Simulation summary

1. Te2Se in P63mc: GW (G0W0 from r2SCAN) calculated lowest direct bandgap 0.801 eV
2. rock-salt CdS in Fm-3m, -1% uniaxial strain along [111]: HSE06 calculated lowest direct bandgap 2.547 eV; vs measured: unstrained CdS (wurtzite, P63mc): band gap 2.5 eV (bulk)
3. potassium bismuth tungstate in I4̄: DD-r2SCANH+SOC calculated lowest direct bandgap 4.896 eV
4. Al₆PAs₂Sb₃ in P3m1, under biaxial strain of +0.75% in the (0001) plane: M05 calculated lowest direct bandgap 1.537 eV